We ran PBEsol+D3(BJ) on Ag2BrICl2 (space group #1) and found that its D(E) averaged from about 0.4 eV below to about 0.4 eV above EF is 0.567 states/eV per atom. We ran DFT-LDA on Pd3NiCo2Fe6 (space group #12) and found that its D(E) averaged from about 0.4 eV below to about 0.4 eV above EF is 1.102 states/eV per atom, its spin polarisation near the Fermi level is -29.06 % and its highest spin moment of any atom is 2.600 Bohr magnetons. We ran r2SCAN+SOC on MoFe2ScN (space group P4/mmm) and found that its D(E) averaged from about 0.4 eV below to about 0.4 eV above EF is 0.598 states/eV per atom, its highest spin moment of any atom is 2.422 Bohr magnetons and its largest absolute orbital contribution to an atom's magnetic moment is 0.048 Bohr magnetons. We ran DFT-LDA on Ga2In4N3As3 (space group #156) and found that its D(E) averaged from about 0.4 eV below to about 0.4 eV above EF is 0.135 states/eV per atom. We ran HSE on WTa2B6 (space group #166) and found that its D(E) averaged from about 0.4 eV below to about 0.4 eV above EF is 0.290 states/eV per atom, its Hill shear modulus is 201.6 GPa, its Young's modulus E in the Hill approximation is 498.9 GPa, its largest normal-mode wavenumber at the simulation cell's Brillouin-zone center is 883.1 cm⁻¹, its νH is 0.238 and its vL (polycrystal) is 6.830 km/s. When AlNiCo2Nb2 (space group #10) is calculated with vdW-DF-cx, the D(E) averaged from about 0.4 eV below to about 0.4 eV above EF is 0.887 states/eV per atom. When CdPbGeO4 (space group Pmc21) is calculated with GGA-PBEsol, the D(E) averaged from about 0.4 eV below to about 0.4 eV above EF is 0.135 states/eV per atom. We ran BEEF-vdW on Pt4RuFe (space group #65) and found that its D(E) averaged from about 0.4 eV below to about 0.4 eV above EF is 1.008 states/eV per atom, its spin polarisation near the Fermi level is 1.47 %, its highest spin moment of any atom is 3.112 Bohr magnetons and its formation energy referenced to the I4/mmm phases of RuPt2 and FePt2 is 5.871 meV/atom. We ran MS0 on Pb3GeSe8 (space group #10) and found that its D(E) averaged from about 0.4 eV below to about 0.4 eV above EF is 0.487 states/eV per atom. When Ti4S2Se5Te (space group #156) is calculated with BEEF-vdW, the D(E) averaged from about 0.4 eV below to about 0.4 eV above EF is 0.435 states/eV per atom. We ran rMS-RPBEl on ordered ReSe1.5Te0.5 (space group #187) and found that its D(E) averaged from about 0.4 eV below to about 0.4 eV above EF is 0.829 states/eV per atom. We ran GGA-PBEsol on Os3Ti2Zr (space group #164) and found that its D(E) averaged from about 0.4 eV below to about 0.4 eV above EF is 0.238 states/eV per atom, its Hill shear modulus is 122.8 GPa, its Young's modulus E in the Hill approximation is 316.6 GPa, its largest normal-mode wavenumber at the simulation cell's Brillouin-zone center is 281.8 cm⁻¹, its formation energy referenced to the Pm-3m phases of TiOs and ZrOs is 52.95 meV/atom and its νH is 0.289. When Hf6Mo3TlIn2 (space group Cmmm) is calculated with DFT-LDA, the D(E) averaged from about 0.4 eV below to about 0.4 eV above EF is 0.594 states/eV per atom. When InLaSiGe (space group #156) is calculated with HSE12, the D(E) averaged from about 0.4 eV below to about 0.4 eV above EF is 0.240 states/eV per atom and the largest normal-mode wavenumber at the simulation cell's Brillouin-zone center is 303.6 cm⁻¹. We ran HSE on Ni4Co4AsP3 (space group #107) (at 10 GPa) and found that its D(E) averaged from about 0.4 eV below to about 0.4 eV above EF is 0.184 states/eV per atom. We ran vdW-DF-cx on YAg (space group Pm-3m) and found that its D(E) averaged from about 0.4 eV below to about 0.4 eV above EF is 0.812 states/eV per atom.